When RhCo3 (P63/mmc) is calculated with optB88-vdW, the density of states N(E) averaged over approximately E_F ± 0.4 eV is 1.290 states/eV per atom, the spin polarization near the Fermi level is -6.10 % and the largest local magnetic moment (spin contribution) is 1.581 μB.
When a (110) slab of NbRu5Si4 (P4/mmm) (6.2 Å slab) is calculated with optB88-vdW (remark: doubtful: it includes the strain energy of another functional's geometry), the E_surf is 2.0 J m⁻².